We ran r2SCAN shifted to the HSE06 gap on Cs$_{2}$KMg$_{2}$F$_{7}$ (I4/mmm) and found that its onset of direct absorption at 1 per μm is 8.98 eV, its calculated onset above band gap is 0.35 eV, its onset of direct absorption at 10 per μm is 9.32 eV, its direct absorption at 589 nm is 0.00 per μm and its efficiency of an ideal solar cell 0.5 μm thick by direct absorption is 0.0 %.